Formula & Space group & Case & Functional & Remark & Result \\
\hline
tetragonal Rh$_{2}$HfY$_{2}$ & No. 127 & - & DFT (PBEsol) & - & density of states within about 0.4 eV of the Fermi energy 0.774 states/eV per atom \\
tetragonal Al$_{5}$Fe$_{2}$Ti & No. 139 & Cd$_\text{Al}$ (13-fold site), 1/20 substitution & optB88-vdW & - & density of states within about 0.4 eV of the Fermi energy 0.741 states/eV per atom; spin polarisation near the Fermi level -55.51 %; cell spin magnetic moment 15.14 μ_B; largest local spin magnetic moment μ$_{spin}$ 2.001 μ_B \\
orthorhombic Ag$_{5}$Pt$_{2}$Ni$_{2}$ & No. 71 & - & HSE06 hybrid DFT & - & density of states within about 0.4 eV of the Fermi energy 0.289 states/eV per atom; spin polarisation near the Fermi level -18.84 %; largest local spin magnetic moment μ$_{spin}$ 1.270 μ_B \\
D022 titanium trialuminide & No. 139 & Mo$_\text{Ti}$, 1/9 substitution & HSE06 hybrid DFT & - & density of states within about 0.4 eV of the Fermi energy 0.304 states/eV per atom \\
tetragonal Ga$_{2}$AgAu$_{5}$ & No. 140 & Cu$_\text{Ag}$, 1/4 substitution & DFT (PBEsol) & - & density of states within about 0.4 eV of the Fermi energy 0.243 states/eV per atom \\
NiPtS2 & I4122 & - & r2SCAN+rVV10 & - & density of states within about 0.4 eV of the Fermi energy 0.364 states/eV per atom \\
tetragonal Nb$_{3}$Se$_{2}$ & No. 139 & - & rev-vdW-DF2 & - & density of states within about 0.4 eV of the Fermi energy 0.537 states/eV per atom \\
orthorhombic Cr$_{5}$B$_{6}$ & No. 65 & - & DFT-LDA & - & density of states within about 0.4 eV of the Fermi energy 0.658 states/eV per atom \\
hexagonal Au$_{4}$PdSr & No. 187 & Ba$_\text{Sr}$, 1/6 substitution & DFT (PBEsol) & - & density of states within about 0.4 eV of the Fermi energy 0.260 states/eV per atom \\
orthorhombic Ga$_{3}$ZnY$_{4}$ & No. 25 & Si$_\text{Ga}$ (site 3 of 3), 1/12 substitution & DFT (PBEsol) & - & density of states within about 0.4 eV of the Fermi energy 0.959 states/eV per atom \\
Bi3TeSe3 & P21/m & - & DFT-LDA & - & density of states within about 0.4 eV of the Fermi energy 0.341 states/eV per atom \\
Ni4AuS8 & F-43m & - & r2SCAN meta-GGA & - & density of states within about 0.4 eV of the Fermi energy 0.517 states/eV per atom \\
Fe14CoPt & Pm-3m & - & DFT (PBEsol) & - & density of states within about 0.4 eV of the Fermi energy 0.842 states/eV per atom; spin polarisation near the Fermi level 11.42 %; largest local spin magnetic moment μ$_{spin}$ 2.535 μ_B \\
La2Ni2Sn & P2/m & - & r2SCAN meta-GGA & - & density of states within about 0.4 eV of the Fermi energy 0.734 states/eV per atom \\
trigonal Ni$_{2}$TiSi$_{6}$ & No. 164 & V$_\text{Ni}^{0}$, supercell size: 36 atoms & HSE06 hybrid DFT & - & density of states within about 0.4 eV of the Fermi energy 0.286 states/eV per atom \\
tetragonal Al$_{3}$Ga$_{4}$ZnSr$_{2}$ & No. 115 & - & WC & - & density of states within about 0.4 eV of the Fermi energy 0.260 states/eV per atom \\
ScRu2Ge2 & I4/mmm & neutral Ru vacancy, 25-atom cell & HSE06 hybrid DFT & - & density of states within about 0.4 eV of the Fermi energy 0.409 states/eV per atom \\
monoclinic Al$_{8}$Mn$_{4}$Sc & No. 12 & Tl$_\text{Al}$ (12-fold site), 1/16 substitution & DFT (PBEsol) & - & density of states within about 0.4 eV of the Fermi energy 0.708 states/eV per atom \\
Zr5AgIn3 & P63/mcm & neutral Zr vacancy (14-fold site), 36-atom cell & DFT-LDA & - & density of states within about 0.4 eV of the Fermi energy 0.912 states/eV per atom \\
TaMo3SSe7 & P3m1 & neutral Mo vacancy (site 2 of 3), 36-atom cell & r2SCAN+D3(BJ) & - & density of states within about 0.4 eV of the Fermi energy 0.420 states/eV per atom \\
triclinic ordered Ge$_{1.25}$Si$_{1.75}$C & No. 1 & V$_\text{Ge}^{0}$ (site 4 of 5), supercell size: 32 atoms & r2SCAN meta-GGA & - & density of states within about 0.4 eV of the Fermi energy 0.148 states/eV per atom \\
VGa3 & I4/mmm & Sn substituting for Ga (site 2 of 2), 1 in 27 & HSE06 hybrid DFT & - & density of states within about 0.4 eV of the Fermi energy 0.118 states/eV per atom \\
L12 Co$_{3}$Ti & No. 221 & - & DFT (PBEsol) & - & density of states within about 0.4 eV of the Fermi energy 1.271 states/eV per atom; spin polarisation near the Fermi level -41.01 %; largest local spin magnetic moment μ$_{spin}$ 0.913 μ_B \\
orthorhombic MoReV$_{2}$S$_{8}$ & No. 25 & O$_\text{i}^{0}$, supercell size: 24 atoms & mBEEF & - & density of states within about 0.4 eV of the Fermi energy 0.306 states/eV per atom \\
trigonal MoTi$_{2}$Ba$_{3}$O$_{9}$ & No. 164 & - & HSE06 hybrid DFT & doubtful: the run may have ended in a false, metastable or unconverged electronic or spin state & density of states within about 0.4 eV of the Fermi energy 0.251 states/eV per atom \\
orthorhombic Cu$_{2}$CaO$_{3}$ & No. 59 & Nb$_\text{Ca}$, 1/8 substitution & DFT (PBEsol) & - & density of states within about 0.4 eV of the Fermi energy 0.345 states/eV per atom \\
monoclinic Zr$_{8}$N$_{3}$O$_{2}$ & No. 12 & Hf$_\text{Zr}$ (next to 2 N and 2 O), 1/16 substitution & GAM & - & density of states within about 0.4 eV of the Fermi energy 0.511 states/eV per atom \\
MgPt5Ga & P4/mmm & In substituting for Ga, 1 in 4 & AM05 & - & density of states within about 0.4 eV of the Fermi energy 0.774 states/eV per atom \\
tetragonal RuWTi$_{2}$ & No. 123 & Ru$_\text{W}^{0}$, supercell size: 32 atoms & r2SCAN+D3(BJ) & - & density of states within about 0.4 eV of the Fermi energy 0.707 states/eV per atom \\
tetragonal ordered SrMgSi$_{0.5}$Ge$_{0.5}$ & No. 99 & N$_\text{i}^{0}$, supercell size: 24 atoms & HSE06 hybrid DFT & - & density of states within about 0.4 eV of the Fermi energy 0.211 states/eV per atom \\
orthorhombic Pd$_{3}$Co$_{5}$ & No. 38 & - & DFT (PBEsol) & - & density of states within about 0.4 eV of the Fermi energy 0.981 states/eV per atom; spin polarisation near the Fermi level -69.47 %; largest local spin magnetic moment μ$_{spin}$ 1.839 μ_B; mixing energy relative to Co and Pd in the P63/mmc structure 54.45 meV per atom \\
hexagonal Rh$_{3}$W & No. 194 & tungsten-site vanadium, 1/6 substitution & HSE06 hybrid DFT & - & density of states within about 0.4 eV of the Fermi energy 0.529 states/eV per atom \\